{"formula": "Mn-Pd-Pt-Ni compound Mn₃PdPt₂Ni₆", "sg": "C2/m, No. 12", "xc": "SOGGA", "formation energy [eV per atom]": -0.17}
{"formula": "CaCo₂Ge₂ (calcium cobalt germanide)", "sg": "I4/mmm, No. 139", "xc": "WC", "remark": "doubtful: it includes the strain energy of another functional's geometry", "formation energy [eV per atom]": -0.52}
{"formula": "ClLi₂O₆Sc", "sg": "R-3, No. 148", "xc": "hybrid DFT (HSE06)", "formation energy [eV per atom]": -1.10}
{"formula": "Mg-Pt-Ag compound Mg₃Pt₂Ag", "sg": "P4/mmm, No. 123", "xc": "DFT (PBEsol)", "formation energy [eV per atom]": -0.63}
{"formula": "Pb2SeTe", "sg": "Pmc21", "xc": "DFT (LDA)", "remark": "doubtful: it includes the strain energy of another functional's geometry", "formation energy [eV per atom]": -0.27}
{"formula": "Au2PdCuIn2", "sg": "P-4m2", "xc": "DFT (PBEsol)", "formation energy [eV per atom]": -0.09}
{"formula": "BrHTeTi", "sg": "R3m, No. 160", "xc": "HSE06+D3(BJ)", "formation energy [eV per atom]": -0.95}
{"formula": "Rh-Pt-Al compound RhPt₄Al₅", "sg": "P4/m, No. 83", "xc": "DFT (r2SCAN)", "formation energy [eV per atom]": -1.02}
{"formula": "AgIn₃P₂Te₂", "sg": "P-4m2, No. 115", "xc": "PET-MAD-S 1.6 (machine-learned potential)", "formation energy [eV per atom]": -0.36}
{"formula": "Pd-In compound Pd₇In", "sg": "I4/mmm, No. 139", "xc": "PET-MAD-S 1.6 (machine-learned potential)", "formation energy [eV per atom]": -0.26}
{"formula": "PtS₃Se₅Sn₂W", "sg": "Pm, No. 6", "xc": "DFT (LDA)", "remark": "doubtful: it includes the strain energy of another functional's geometry", "formation energy [eV per atom]": -0.33}
{"formula": "V-W-Cu-Pt compound VWCuPt", "sg": "Pmmm, No. 47", "xc": "DFT (r2SCAN)", "formation energy [eV per atom]": -0.08}
{"formula": "Ge₆S₂Se₃Te", "sg": "C2/m, No. 12", "xc": "optB88-vdW", "remark": "doubtful: it includes the strain energy of another functional's geometry", "formation energy [eV per atom]": -0.26}
{"formula": "Mg-Pd-Tl compound Mg₄PdTl", "sg": "I422, No. 97", "xc": "revTPSS", "remark": "doubtful: it includes the strain energy of another functional's geometry", "formation energy [eV per atom]": -0.19}
{"formula": "KRuO₃ (potassium ruthenium oxide)", "sg": "P4/mmm, No. 123", "xc": "DFT (PBEsol)", "formation energy [eV per atom]": -1.25}
{"formula": "Sr₃CaAu₂Sb₂ (strontium calcium gold antimonide)", "sg": "P-4m2, No. 115", "xc": "DFT (r2SCAN)", "formation energy [eV per atom]": -1.05}
{"formula": "Au3Zn", "sg": "P4/mmm", "xc": "DFT (LDA)", "formation energy [eV per atom]": -0.15}
{"formula": "CMo₂N₃Zr₂", "sg": "Cmmm, No. 65", "xc": "hybrid DFT (HSE06)", "remark": "doubtful: it includes the strain energy of another functional's geometry", "formation energy [eV per atom]": -0.78}
{"formula": "RbNaMg₂As₂ (rubidium sodium magnesium arsenide)", "sg": "P4mm, No. 99", "xc": "SG4", "formation energy [eV per atom]": -0.57}
{"formula": "RuRh2In2Ga", "sg": "I4/mmm", "xc": "hybrid DFT (HSE06)", "formation energy [eV per atom]": -0.56}
{"formula": "Ga₄InPSb₄", "sg": "R3m, No. 160", "xc": "optB88-vdW", "remark": "doubtful: it includes the strain energy of another functional's geometry", "formation energy [eV per atom]": -0.11}
{"formula": "Ti-Hg compound Ti₈Hg", "sg": "I4/mmm, No. 139", "xc": "DFT (PBEsol)", "formation energy [eV per atom]": -0.04}
{"formula": "Zr-Ir-Cu-Zn compound Zr₃IrCu₂Zn₃", "sg": "P-62m, No. 189", "xc": "DFT (r2SCAN)", "formation energy [eV per atom]": -0.38}
{"formula": "As₄CdGa₂Ge", "sg": "I-42m, No. 121", "xc": "MACE-MPA-0 (machine-learned potential)", "formation energy [eV per atom]": -0.21}
{"formula": "TiCu2Al", "sg": "F-43m", "xc": "hybrid DFT (HSE06)", "formation energy [eV per atom]": -0.14}
{"formula": "Zr-Ni-Ag compound Zr₂NiAg", "sg": "Fm-3m, No. 225", "xc": "RPA@r²SCAN", "formation energy [eV per atom]": -0.09}
{"formula": "Y-La-Pd-Pt compound Y₂La₄Pd₃Pt₃", "sg": "I4/mmm, No. 139", "xc": "TM", "remark": "doubtful: it includes the strain energy of another functional's geometry", "formation energy [eV per atom]": -0.82}
{"formula": "AlGa₃Se₆ (aluminum gallium selenide)", "sg": "P1, No. 1", "xc": "PET-OMAD-S (machine-learned potential)", "formation energy [eV per atom]": -0.62}
{"formula": "AgInSb (silver indium antimonide)", "sg": "P4/nmm, No. 129", "xc": "AM05", "formation energy [eV per atom]": 0.04}
{"formula": "La-Lu-Sc-Cu compound LaLuScCu₃", "sg": "I4/mmm, No. 139", "xc": "DFT (r2SCAN)", "formation energy [eV per atom]": -0.21}
{"formula": "NbPdSi (niobium palladium silicide)", "sg": "Pnma, No. 62", "xc": "DFT (LDA)", "remark": "doubtful: it includes the strain energy of another functional's geometry", "formation energy [eV per atom]": -0.76}
{"formula": "La₂TlTe (lanthanum thallium telluride)", "sg": "Cmcm, No. 63", "xc": "DFT (r2SCAN)", "formation energy [eV per atom]": -1.21}